DFT results

Within optB88-vdW//rev-vdW-DF2, the reaction Ti(CH3CH(CH3)O)4* → Ti(CH3CH(CH2)O)(CH3CH(CH3)O)3* + H* on Si/Ti-terminated Ti5Si3(0001) (remark: the same calculation in rev-vdW-DF2 missed its lab check; the program warned about an electronic state) is found to have an activation energy (Ea) relative to the adsorbed reactant state of 0.88 eV and an apparent activation energy relative to the gas-phase reactant of -3.07 eV.
The reaction WF6 → WF5* + F* (dissociative adsorption) on clean rhenium (0001) surface (in-plane supercell area 1.05 nm²) was studied in rev-vdW-DF2//r2SCAN+rVV10 (remark: not checked against measurements), where its energy of the product relative to the separated reactants equals -1.06 eV and its energy of reaction from isolated reactants to product, at the best site identified equals -1.17 eV.
outward migration of nitrogen at Ir(100) (1.7 N atoms/nm², from the lowest-energy site at a depth of 2.15–4.3 Å to the lowest-energy site within 2.15 Å below the surface) was studied in rev-vdW-DF2 (remark: not checked against measurements; the real surface reconstructs, unlike this one; the saddle leads to a state with a displaced host atom; not the effective barrier, as the route passes a lower minimum that would trap the atom), where its energy of the saddle point relative to the starting site, without zero-point energy equals 1.82 eV.
La-substituted Pbca Hf0.25Zr0.75O2 (antipolar orthorhombic), La/(all cations) = 6.25%, compensating O vacancy site fraction = 1.56% (zero pressure, one Zr23Hf7La2O63 SQS) was studied in LDA (remark: not checked against measurements), where its minimum pseudocubic lattice parameter equals 5.006 Å, its length of the middle pseudocubic axis equals 5.067 Å and its pseudocubic long-axis length equals 5.229 Å.
Within rev-vdW-DF2, outward migration of hydrogen at Cu(100) (least strongly bound atom of the H adlayer (15.4 nm⁻², 9 per cell), from its lowest-energy site within 2.15 Å below the surface to its lowest-energy adsorption site, other adatoms remaining on the surface) (remark: not checked against measurements; a host atom moved far off its site; metastable, as a structure with another adatom moved lies lower; the saddle leads to a state with another adatom moved) is found to have an overall energy barrier without zero-point correction of 0.38 eV.
OH on Se's site in free-standing monolayer SnSe (puckered) was studied in HSE06 (remark: not checked against measurements), where its formation energy when neutral (from O2 gas, H2 gas and solid Se) equals -0.55 eV.
Within harmonic transition-state theory on rev-vdW-DF2, the reaction Al(CH3)2Cl* → Al(CH3)Cl* + CH3* on Al/Ni-terminated NiAl(110) precovered with 1.2 iPr-amd per nm² (1.64 nm² cell, iPr-amd: N,N'-diisopropylacetamidinate) (remark: this method missed its lab check on clean surfaces' barriers; the barrier may be too high, as the path starts above the reactants' lowest state; the saddle has no imaginary mode on a rigid slab; may be too fast, as any rise to the separated fragments isn't counted) is found to have a log10 of the rate constant of the forward reaction in s⁻¹ at 200 °C of 8.3, a log10 of the rate constant of the forward reaction in s⁻¹ at 300 °C of 9.1, a log10 of the rate constant of the forward reaction in s⁻¹ at 400 °C of 9.6 and a decadic logarithm of the reactive sticking coefficient at 300 °C in the absence of blocking by the layer of -1.4.
Within r2SCAN, Cr on Al's site in zinc-blende AlAs [F-43m] (net spin 3 μB at charge 0 and 4 μB at charge -1) (remark: such values missed their lab check) is found to have a Franck–Condon relaxation energy in charge state 0 after a vertical transition from charge state -1 of 0.18 eV, a Huang–Rhys factor in charge state 0, starting from the geometry of charge state -1 of 10, a ħω_eff, charge state q = 0, along the 0/-1 configuration coordinate of 16 meV, a Franck–Condon relaxation energy in charge state -1 after a vertical transition from charge state 0 of 0.17 eV, a Huang–Rhys factor in charge state -1, starting from the geometry of charge state 0 of 9.8 and a ħω_eff, charge state q = -1, along the 0/-1 configuration coordinate of 15 meV.